Within DFT-r2SCAN, S migration by the interstitial mechanism in HfO2 (Pca21) (path: the lowest for long-range travel along one line, charge -2) (remark: a rival form or path lies close; not checked against measurements) is found to have a migration volume (positive if pressure raises the barrier) of -0.7 Å³, a slope of the migration barrier with tensile biaxial strain in the (001) plane of 53 meV/% and a slope of the migration barrier with tensile strain under uniaxial stress along [100] of -10 meV/%.